| Compound | Symmetry | Theory | Remark | Mixing energy relative to Ag and Fe in the Fm-3m structure [meV/atom] |
|---|---|---|---|---|
| FeAg | P4/mmm, No. 123 | PBE | doubtful: the cell and its end members may not have kept one structure | 311.5 |